Simulation summary

## trigonal PdAu₂InBi (space group P3m1)
r²SCAN results
formation energy: -0.04 eV/atom

## monoclinic NiAg₄Cu₃ (space group C2/m)
r²SCAN results
density of states within about 0.2 eV of the Fermi level: 0.302 states/eV per atom

## Ba3FeTa2O9 (space group P-3m1), +3% biaxial strain in the (0001) plane
HSE06 results
net magnetic moment: 0.27 μB/atom

## trigonal TaNb₂S₃Se₃ (space group P3m1)
r²SCAN+SOC results
computed band gap: 0.00 eV

## Hf5Ge3 (space group P63/mcm), at 8 GPa
r²SCAN results
volume: 17.9 Å³/atom

## trigonal S (space group P3₂21)
GW (G0W0 from PBE) results
computed smallest direct gap: 3.844 eV

## trigonal CdSrSc₄O₈ (space group P3̄1m)
MACE-MPA-0 (machine-learned potential) results
remark: without LO-TO splitting
highest zone-center phonon frequency: 691 cm-1

## tetragonal CaTiO₃ perovskite, -2.25% strain applied along the [001] axis
rigid-ion Morse (force field) results
energy relative to the unstrained cell: 4.293 meV/atom
uniaxial stress, positive in tension: -5.546 GPa

## tetragonal NiPdAuZn₃ (space group I4/mmm)
HSEsol results
density of states within about 0.4 eV of the Fermi level: 0.244 states/eV per atom

## tetragonal Zr₃Pt₄Sb₄ (space group I4̄2m)
r²SCAN+D3(BJ) results
volume: 22.9 Å³/atom

## monoclinic CH₇N₇O₄ (space group Pc), (001) biaxial strain, ε = -2%
r²SCAN+D3(BJ) results
remark: doubtful
mean electron effective mass: 5.93 m_e

## FeCoPd6 (space group P4/mmm), at 10 GPa
LDA results
density of states within about 0.2 eV of the Fermi level: 1.398 states/eV per atom
spin polarisation near the Fermi level: -58.47 %
largest spin moment on one atom: 3.036 μB

## orthorhombic CuO₂F (space group C222₁), (001) biaxial strain, ε = -3%
r²SCAN+D3(BJ) results
lattice constant b: 6.095 Å
lattice constant c: 4.715 Å
density: 4.795 g/cm³
mean distance to the nearest neighbour: 1.595 Å
shortest distance from F to its first shell of neighbours: 1.892 Å
longest distance from F to its first shell of neighbours: 1.892 Å

## tetragonal CSe₂ (space group P4₂/mnm)
HSE06 results
remark: doubtful: it includes the strain energy of another functional's geometry
energy relative to the Pnma structure: 7.52 meV/atom

## hexagonal Mn₄GaC₂As (space group P6̄m2), FM state
PBEsol results
lattice constant a: 2.933 Å
lattice constant c: 11.60 Å
density: 7.465 g/cm³
mean distance to the nearest neighbour: 2.107 Å

## monoclinic CdHfNbC (space group P2/m)
r²SCAN+SOC results
formation energy: -0.54 eV/atom